{"compound": "the reaction RuO4* → RuO3* + O* on Al-terminated RuAl(100) precovered with 4.7 C2H5 per nm²", "system": "1.07 nm² cell", "method": "RPBE//rev-vdW-DF2", "remark": "the layer rearranges into a higher form than its reference, and a lower one may exist; only an estimate, as no saddle converged", "activation barrier from the adsorbed reactant [eV]": 0.06, "energy of the transition state relative to the gas-phase reactant [eV]": -3.51, "energy of the transition state less that on the clean surface, both relative to the gas [eV]": 2.01}
{"compound": "O_i in low-density a-InGaZnO4 (ρ = 4.75 g/cm³)", "system": "defect charge state -1, first coordination shell of O: 2 Ga at 1.98 and 2.00 Å, 1 Zn at 2.06 Å", "method": "r2SCAN", "remark": "a learned potential made the glass; a lower form of another sort isn't counted", "Bader charge of that O [e]": -1.06}
{"compound": "Mg in place of one Al atom in the top plane of the Al-terminated γ-TiAl(110) surface", "system": "indices of the four-atom cell", "method": "BEEF-vdW on rescaled rev-vdW-DF2 geometries", "remark": "the same calculation in rev-vdW-DF2 missed its lab check on pure metals", "substitution energy (Mg taken from solid Mg, Al returned to solid Al) [eV]": 0.20, "segregation energy (from the like site 5.5 Å deep, negative if this site is favored) [eV]": -1.17}
{"compound": "aqueous reaction between H3PO4 and Si(OH)3-CH2SiH3 (a cluster analogue of SiC or SiCO) that breaks the Si–C linkage", "system": "dissociative mechanism, 3 additional explicit waters, etchant concentration 1 mol/L", "method": "ωB97M-V/C-PCM//B3LYP-D4", "remark": "this method missed its lab check; in ωB97M-V/SMD it lies below a neighboring minimum, so is no barrier from that side", "Gibbs energy of the first transition state relative to the separated reactants (H transfer, 25 °C) [kJ/mol]": 147.7, "Gibbs energy of the second transition state relative to the separated reactants (Si-C breaks and H transfer, 25 °C) [kJ/mol]": 128.3, "Gibbs energy of the third transition state relative to the separated reactants (H transfer, 25 °C) [kJ/mol]": 122.3}
{"compound": "H-passivated Ge0.875Sn0.125(001)-2×1, except at the reaction site, pseudomorphic to Ge with −1.9% in-plane strain", "system": "reaction SiHCl3(g) → SiHCl2* + Cl* (dissociative adsorption) at the two atoms of one dimer (bare Ge and bare Ge), A = 2.56 nm² per surface cell", "method": "r2SCAN+rVV10", "remark": "not checked against measurements; one random arrangement of the alloy", "adsorption energy before reaction (negative if bound) [eV]": -0.39, "reaction energy (from the separated reactants to the product) [eV]": -1.52}
{"compound": "amorphous mixed oxide of indium, gallium and zinc in the atomic proportions 1:1:4", "system": "O atom (bonded to 3 In and 1 Zn at 1.92 to 2.21 Å), quenched structure 2, no defects", "method": "r2SCAN", "remark": "such values missed their lab check; a learned potential made the glass", "quadrupole coupling C_Q of ¹⁷O [MHz]": 2.46, "field-gradient asymmetry η": 0.32}
{"compound": "monoclinic HfO2", "space_group": "P2_1/c", "system": "B in an interstitial position (B_i), charge 0, spin 1/2, about C1 symmetry, nucleus: O with 1 B at 1.48 Å and 3 Hf at 2.10 to 2.21 Å, 1.48 Å from the atom with the most spin", "method": "PBEsol on HSE06 geometries", "remark": "this charge is never the stable one", "isotropic ¹⁷O hyperfine coupling a [MHz]": -8.10, "axial ¹⁷O hyperfine coupling b (A∥ = a + 2b) [MHz]": -5.96, "quadrupole coupling eQVzz/h of ¹⁷O [MHz]": -2.89, "net spin on the atom (in its Voronoi cell) [electrons]": 0.051}
{"compound": "the gas-phase dissociative electron attachment e⁻ + GeHMeCl → GeHMe + Cl⁻", "method": "PBE0-D3(BJ)//ωB97X-D3(BJ)", "remark": "not checked against measurements", "thermochemical threshold energy at 0 K [eV]": -0.30}
{"compound": "reaction [Zn(H2O)6]²⁺ + C7H5N2⁻ ⇌ [Zn(C7H6N2)(OH)(H2O)2]⁺ + 3 H2O in aqueous solution", "system": "ligand, in any protonation state: benzimidazole", "method": "r2SCAN-D4/SMD//B3LYP-D4 with 12 explicit outer waters", "remark": "the same calculation in ωB97M-V/SMD missed its lab check; the method's mean absolute error on like measurements is 1.9 log units", "log10 of the binding constant at 25 °C": 9.6}
{"compound": "gas-phase dissociative electron attachment e⁻ + Zn(tBu)2 → Zn(tBu)⁻ + tBu", "method": "PBE0-D3(BJ)//ωB97X-D3(BJ)", "remark": "not checked against measurements", "thermochemical threshold energy at 0 K [eV]": 1.37}
{"compound": "freestanding (011)-oriented monoclinic ZrO2 (P21/c) thin film with a thickness of 8 cation layers", "system": "H2O coverage of 1 per 38 Å² on each side", "method": "one-shot HSE06 on r2SCAN+rVV10 orbitals and geometries", "remark": "the same calculation in r2SCAN+rVV10 missed its lab check", "surface energy (mean of both faces, relative to the crystal and free H2O at 0 K) [J/m²]": 0.61, "energy change from the bare film (per H2O taken up, negative if favorable) [eV]": -2.066}
{"compound": "amorphous SiO2 with 4.1 OH per 100 Å² of surface", "system": "(cyclopentadienyl)tris(dimethylamido)hafnium adsorbed on a full inhibitor layer of bis(dimethylamino)dimethylsilane (bound by SiMe2(NMe2)2 + H* → SiC4H12N* + C2H7N; 2.1 per nm²), A = 1.45 nm² per cell", "method": "transition-state theory on optB88-vdW//r2SCAN+rVV10", "remark": "not checked against measurements; one patch of a glass that a learned potential made; the slab has a lower form; with estimated vibrations", "Arrhenius activation energy of molecular desorption (250 °C) [eV]": 1.01, "log10 of the rate constant of molecular desorption in s⁻¹ (150 °C)": 7.1, "log10 of the rate constant of molecular desorption in s⁻¹ (250 °C)": 9.4, "log10 of the rate constant of molecular desorption in s⁻¹ (350 °C)": 10.9}